Computed values

crystal, space group, functional, log moment slope with log volume, hydrostatic bulk modulus [GPa]
CoIn₅, "I4/mcm, #140", r2SCAN, 4.61, 52.4